Calculated properties

amorphous InGaZnO4, O atom (neighbours Ga at 1.90 Å (which has 4 O), In at 2.13 Å (5 O), In at 2.14 Å (5 O); 2.67 Å from the defect) at an O vacancy (charge 0; the missing O was bonded to 1 In, 1 Ga and 1 Zn; nearest metals In at 1.8 Å, Zn at 1.9 Å, Ga at 2.3 Å, In at 2.9 Å and In at 3.5 Å); HSE06 on r2SCAN geometries (remark: such values missed their lab check; a learned potential made the glass); quadrupole coupling C_Q of ¹⁷O: 3.55 MHz; field-gradient asymmetry η: 0.62